Computed values

Task: estimate the the study of a defect in HSE06 (with r²SCAN's lattice and size correction) result for aluminum-site hafnium in rhombohedral aluminium sulphide (Al$_{2}$S$_{3}$) (R-3c).
Answer: defect acceptor ionization energy E$_{A}$ − E$_{V}$ calculated with HSE06 3.32 eV, HSE06 trap depth of the deepest defect level, relative to the nearest band edge 0.75 eV and HSE06 hafnium donor ionization energy 0.75 eV

Task: estimate the the study of a defect in HSE06 (with r²SCAN+rVV10's lattice and size correction) result for O vacancy in Cu3OCl (Cmme).
Answer: defect acceptor ionization energy E$_{A}$ − E$_{V}$ calculated with HSE06 2.13 eV and energy distance from the O vacancy's deepest charge transition level to the closer band edge with the HSE06 hybrid functional 0.15 eV

Q: What does the study of a defect in HSE06 (with r²SCAN's lattice and size correction) give for lanthanum-site zirconium in triclinic lanthanum dimolybdate (La$_{2}$Mo$_{2}$O$_{9}$) (P1)?
A: The defect acceptor ionization energy E$_{A}$ − E$_{V}$ calculated with HSE06 is 3.51 eV, the HSE06 trap depth of the deepest defect level, relative to the nearest band edge is 0.94 eV and the HSE06 zirconium donor ionization energy is 0.94 eV.

Q: What does the study of a defect in HSE06 (with r²SCAN+rVV10's lattice and size correction) give for a sulfur monovacancy in tetragonal CdCu$_{2}$SiS$_{4}$ (I-42m)?
A: The defect acceptor ionization energy E$_{A}$ − E$_{V}$ calculated with HSE06 is 2.18 eV, the distance of the deepest anion-vacancy transition level from the closest band edge in HSE06 is 0.20 eV and the donor level below the CBM (HSE06) is 2.19 eV.